Calculated properties

## Al3 Ga1 N3 P1 (Cm)
HISS results
calculated smallest direct gap: 1.332 eV

## As1 Cu1 S1 Si1 (R3m)
HSE06 hybrid DFT results
calculated smallest direct gap: 1.278 eV